Simulation summary

[PBE+D3(BJ)] Mg2Zn3O5 [Imm2], +2% strain applied along the [100] axis: mean electron mass = 0.25 m_e